Calculated properties

crystal & system & functional & remark & result \\
\hline
the aqueous cleavage of the Ge-Ge bond of GeH2(GeH3)-GeH3 (a cluster model of germanium) by F⁻ & 1 further explicit water, etchant at 1 mol/L, direct path with no adduct & PBE0-D3(BJ)/SMD//B3LYP-D4 & this method missed its lab check; with so few waters the separated reactants lie too high, so the etchant seems too reactive & ΔG(separated reactants → reactant complex) at 25 °C 24.7 kJ/mol; relative free energy of the post-cleavage intermediate carrying a new group on its center (25 °C, sum of isolated reactants set to zero) 104.8 kJ/mol; G_rel of the second TS (H transfer and Ge–O bond formation, 25 °C, zero at the isolated reactants) 127.1 kJ/mol; relative Gibbs energy of the post-reaction complex (25 °C, separated reactants as zero) 65.0 kJ/mol \\
reaction MoO2(OH)-OMoO2OH + HO2⁻ (aq, Mo-O cleavage, anion O-O bond kept, MoO3 cluster model) & 3 further explicit waters, etchant at 1 mol/L, a path on which the metal first binds the new group & r²SCAN-D4/SMD//B3LYP-D4 & this method missed its lab check; includes the metal's uptake of water; the metal may hold too few waters; forms with a further bridge, which can be much lower, were left out & ΔG(separated reactants → reactant complex) at 25 °C -102.0 kJ/mol; ΔG of the first intermediate (bond unbroken, new non-aqua ligand on the metal) vs. separated reactants at 25 °C -88.4 kJ/mol; ΔG of TS2 vs. separated reactants (H transfer, 25 °C) -85.0 kJ/mol; Gibbs free energy of the second intermediate (bond intact, new non-water ligand on the metal) relative to the separated reactants at 25 °C -126.0 kJ/mol; ΔG‡ for Mo-O bond cleavage via TS3 measured from the separated reactants at 25 °C -63.3 kJ/mol \\
attack of HF2⁻, accompanied by NH4⁺, that cleaves the Si–N bond of Si(CH3)2(NH2)-NHSiH3 (a molecular model of SiCN) in water & 3 further explicit waters, etchant at 1 mol/L, its parts already together, associative path & r²SCAN-D4/SMD//B3LYP-D4 & this method missed its lab check & ΔG(separated reactants → reactant complex) at 25 °C -1.0 kJ/mol; activation free energy from the separated reactants to the first transition state (Si–F bond formation) at 25 °C 23.7 kJ/mol; G_rel of the 1st intermediate (adduct, T = 25 °C, referenced to separated reactants) -19.7 kJ/mol; Gibbs free energy of the second intermediate (adduct) relative to the separated reactants at 25 °C 11.8 kJ/mol; ΔG‡ for Si-N bond cleavage via TS3 measured from the separated reactants at 25 °C 14.9 kJ/mol; relative Gibbs energy of the post-reaction complex (25 °C, separated reactants as zero) -18.7 kJ/mol \\
H3PO4-mediated Si–O bond scission in aqueous Si(OH)3-OTi(OH)3 (a molecular model of titanium silicate) & 3 further explicit waters, etchant at 1 mol/L, associative path & PBE0-D3(BJ)/SMD//B3LYP-D4 & this method missed its lab check; includes the metal's uptake of water; the metal may hold too few waters; forms with a further bridge, which can be much lower, were left out & ΔG(separated reactants → reactant complex) at 25 °C -15.0 kJ/mol; activation free energy from the separated reactants to the first transition state (Si–O bond formation) at 25 °C 31.8 kJ/mol; Gibbs free energy of the intermediate (adduct) relative to the separated reactants at 25 °C 27.0 kJ/mol; ΔG of TS2 vs. separated reactants (Si–O cleavage, 25 °C) 50.1 kJ/mol; relative Gibbs energy of the post-reaction complex (25 °C, separated reactants as zero) 7.9 kJ/mol \\
Ge-O bond breaking by F⁻(aq) in GeO2 modeled as a Ge(OH)3-OGe(OH)3 cluster & 4 further explicit waters, etchant at 1 mol/L, associative path & LC-ωPBE-D3(BJ)/SMD//B3LYP-D4 & this method missed its lab check & ΔG(separated reactants → reactant complex) at 25 °C -5.3 kJ/mol; activation free energy from the separated reactants to the first transition state (Ge–F bond formation) at 25 °C 10.1 kJ/mol; G_rel of the 1st intermediate (adduct, T = 25 °C, referenced to separated reactants) -6.3 kJ/mol; ΔG of TS2 vs. separated reactants (H transfer, 25 °C) 50.4 kJ/mol; Gibbs free energy of the second intermediate (adduct) relative to the separated reactants at 25 °C 50.5 kJ/mol; Gibbs free energy change from the isolated reactants to the third transition state (coupled Ge-O cleavage and H transfer) at 25 °C 54.1 kJ/mol \\
cleavage of the Si–Si bond in the Si cluster model SiF3-SiH2OH by aqueous OH⁻ & 3 further explicit waters, etchant at 1 mol/L, associative path & ωB97M-V/C-PCM//B3LYP-D4 & this method missed its lab check & ΔG(separated reactants → reactant complex) at 25 °C -27.4 kJ/mol; Gibbs free energy difference ΔG at 25 °C of transition state 1 (Si-O formation accompanied by H transfer) with respect to the sum of the isolated reactants -11.8 kJ/mol; G_rel of the 1st intermediate (adduct, T = 25 °C, referenced to separated reactants) -85.4 kJ/mol; Gibbs energy of the second transition state relative to the separated reactants (Si-O forms, Si-Si breaks and H transfer, 25 °C) 5.4 kJ/mol; Gibbs free energy change at 25 °C from the separated reactants to the second intermediate, with the bond broken and a new group bonded to the central atom -32.6 kJ/mol; ΔG‡ of TS3 (step with 3 H transfers) with respect to the separated reactants at 25 °C -11.8 kJ/mol \\
aqueous cleavage of the Si-Si bond of SiF3-SiH2CH3 (a cluster model of carbon-doped silicon) by water & 3 further explicit waters, in pure water, associative path & ωB97M-V/SMD//B3LYP-D4 & this method missed its lab check & ΔG(separated reactants → reactant complex) at 25 °C 20.1 kJ/mol; activation free energy from the separated reactants to the first transition state (Si–O bond formation) at 25 °C 21.3 kJ/mol; G_rel of the 1st intermediate (adduct, T = 25 °C, referenced to separated reactants) 19.4 kJ/mol; ΔG‡(TS2) with respect to the separated reactants for Si–O bond formation at 25 °C 43.7 kJ/mol; Gibbs free energy of the second intermediate (adduct) relative to the separated reactants at 25 °C 37.7 kJ/mol; Gibbs energy of the third transition state relative to the separated reactants (Si-Si breaks and H transfer, 25 °C) 128.4 kJ/mol \\
Y-O bond breaking by F⁻(aq) in Y2O3 modeled as an Y(OH)F(H2O)-OY(OH)2(H2O) cluster & 3 further explicit waters, etchant at 1 mol/L, a path on which the metal first binds the new group & LC-ωPBE-D3(BJ)/SMD//B3LYP-D4 & this method missed its lab check; includes the metal's uptake of water; the metal may hold too few waters; forms with a further bridge, which can be much lower, were left out & ΔG(separated reactants → reactant complex) at 25 °C -49.6 kJ/mol; activation free energy from the separated reactants to the first transition state (Y–F bond formation) at 25 °C -23.6 kJ/mol; relative Gibbs energy of the post-reaction complex (25 °C, separated reactants as zero) -35.4 kJ/mol \\
Ge–Ge oxidation by H2O2(aq) in the Ge(OH)F2-GeH3 cluster model of Ge & 3 further explicit waters, etchant at 1 mol/L, multistep oxidation & r²SCAN-D4/SMD//B3LYP-D4 & this method missed its lab check & ΔG(separated reactants → reactant complex) at 25 °C 21.8 kJ/mol; G(TS1) − G(separated reactants), Ge-O forms, Ge-Ge breaks, 2 H transfers, 25 °C 62.5 kJ/mol; Gibbs energy of the first intermediate relative to the separated reactants (with the bond broken and nothing in its place, 25 °C) 32.5 kJ/mol; G_rel of Int2 (bond cleaved without replacement, T = 25 °C, isolated reactants as zero) 30.9 kJ/mol; Gibbs energy of the third transition state relative to the separated reactants (Ge-O forms, O-O breaks and 3 H transfers, 25 °C) 73.3 kJ/mol; relative Gibbs energy of the post-reaction complex (25 °C, separated reactants as zero) -355.1 kJ/mol \\
splitting of the Si–N linkage of Si(NHSiH3)2(NH2)-NHSiH3 (a molecular model of silicon nitride) by a pair of HF molecules in aqueous media & 3 further explicit waters, etchant at 1 mol/L, its parts already together, associative path & ωB97M-V/SMD//B3LYP-D4 & this method missed its lab check & ΔG(separated reactants → reactant complex) at 25 °C -16.5 kJ/mol; Gibbs free energy difference ΔG at 25 °C of transition state 1 (Si-F formation accompanied by H transfer) with respect to the sum of the isolated reactants 16.3 kJ/mol; G_rel of the 1st intermediate (adduct, T = 25 °C, referenced to separated reactants) -43.5 kJ/mol; ΔG(TS2, 2 H transfers) vs. separated reactants at 25 °C -28.4 kJ/mol; Gibbs free energy of the second intermediate (adduct) relative to the separated reactants at 25 °C -47.7 kJ/mol; ΔG‡ for Si-N bond cleavage via TS3 measured from the separated reactants at 25 °C -13.4 kJ/mol \\
the aqueous cleavage of the Ge-O bond of Ge(OH)3-OSiH3 (a cluster model of SiGe's oxide) by acid hydrolysis with H3O⁺ & 6 further explicit waters, etchant at 1 mol/L, associative path & r²SCAN-D4/SMD//B3LYP-D4 & this method missed its lab check; probably too high, as the hydronium must stay beside the bond & ΔG(separated reactants → reactant complex) at 25 °C 12.0 kJ/mol; activation free energy from the separated reactants to the first transition state (Ge–O bond formation) at 25 °C 32.1 kJ/mol; G_rel of the 1st intermediate (adduct, T = 25 °C, referenced to separated reactants) 28.7 kJ/mol; Gibbs free energy of the second intermediate (adduct) relative to the separated reactants at 25 °C 35.3 kJ/mol; relative Gibbs energy of transition state 3 (Ge-O cleavage and 2 H transfers, separated reactants = 0, 25 °C) 36.7 kJ/mol; relative Gibbs energy of the post-reaction complex (25 °C, separated reactants as zero) 18.2 kJ/mol \\
aqueous-phase HCl attack cleaving the Hf–N linkage of the HfF3-NHHf(OH)3 cluster representing an oxidized hafnium nitride surface & 3 further explicit waters, etchant at 1 mol/L, its parts already together, a path on which the metal first binds the new group & r²SCAN-D4/SMD//B3LYP-D4 & this method missed its lab check; includes the metal's uptake of water; the metal may hold too few waters; forms with a further bridge, which can be much lower, were left out & ΔG(separated reactants → reactant complex) at 25 °C -186.5 kJ/mol; activation free energy from the separated reactants to the first transition state (Hf–Cl bond formation) at 25 °C -154.3 kJ/mol; relative Gibbs energy ΔG of the intermediate (bond uncleaved, incoming non-water group bound to the metal, 25 °C, separated reactants as zero) -206.9 kJ/mol; ΔG of TS2 vs. separated reactants (Hf–N cleavage, 25 °C) -145.1 kJ/mol; relative Gibbs energy of the post-reaction complex (25 °C, separated reactants as zero) -255.0 kJ/mol \\
W–O bond-breaking reaction of WO2(OH)-OWO2OH (WO3 cluster model) in water with NH2OH as the O-nucleophile & 3 further explicit waters, etchant at 1 mol/L, a path on which the metal first binds the new group & r²SCAN-D4/SMD//B3LYP-D4 & this method missed its lab check; includes the metal's uptake of water; the metal may hold too few waters; forms with a further bridge, which can be much lower, were left out & ΔG(separated reactants → reactant complex) at 25 °C -68.7 kJ/mol; Gibbs free energy difference ΔG at 25 °C of transition state 1 (W-O formation accompanied by H transfer) with respect to the sum of the isolated reactants -52.5 kJ/mol; relative Gibbs energy ΔG of the intermediate (bond uncleaved, incoming non-water group bound to the metal, 25 °C, separated reactants as zero) -78.5 kJ/mol; ΔG of TS2 vs. separated reactants (W–O cleavage, 25 °C) -39.1 kJ/mol; relative Gibbs energy of the post-reaction complex (25 °C, separated reactants as zero) -44.5 kJ/mol \\
aqueous cleavage of the Si-O bond of SiH(SiH3)2-OH (a cluster model of silicon) by acid hydrolysis with H3O⁺ & 3 further explicit waters, etchant at 1 mol/L, associative path & r²SCAN-D4/SMD//B3LYP-D4 & this method missed its lab check; probably too high, as the hydronium must stay beside the bond & ΔG(separated reactants → reactant complex) at 25 °C 25.9 kJ/mol; Gibbs free energy difference ΔG at 25 °C of transition state 1 (Si-O formation accompanied by H transfer) with respect to the sum of the isolated reactants 55.6 kJ/mol; Gibbs free energy of the intermediate (adduct) relative to the separated reactants at 25 °C 51.7 kJ/mol; Gibbs energy of the Si–O cleavage/H-transfer transition state TS2 at 25 °C relative to the reactants at infinite separation 55.1 kJ/mol; relative Gibbs energy of the post-reaction complex (25 °C, separated reactants as zero) 27.6 kJ/mol \\
bond-cleaving attack of HF, accompanied by HCl, on the Si–N bond of the Si3N4 cluster model Si(NH2)(OH)2-N(SiH3)2 in water & 3 further explicit waters, etchant at 1 mol/L, its parts already together, associative path & ωB97M-V/SMD//B3LYP-D4 & this method missed its lab check & ΔG(separated reactants → reactant complex) at 25 °C -28.6 kJ/mol; activation free energy from the separated reactants to the first transition state (Si–F bond formation) at 25 °C -8.5 kJ/mol; G_rel of the 1st intermediate (adduct, T = 25 °C, referenced to separated reactants) -41.6 kJ/mol; ΔG of TS2 vs. separated reactants (H transfer, 25 °C) -18.5 kJ/mol; Gibbs free energy of the second intermediate (adduct) relative to the separated reactants at 25 °C -56.4 kJ/mol; ΔG‡ for Si-N bond cleavage via TS3 measured from the separated reactants at 25 °C -46.2 kJ/mol \\
the aqueous cleavage of the Zr-N bond of Zr(OH)3-NHZr(OH)3 (a cluster model of the oxidised surface of a nitride of Zr) by water & 3 further explicit waters, in pure water, hydrolysis & ωB97M-V/C-PCM//B3LYP-D4 & this method missed its lab check; includes the metal's uptake of water; the metal may hold too few waters; forms with a further bridge, which can be much lower, were left out & ΔG(separated reactants → reactant complex) at 25 °C -210.7 kJ/mol \\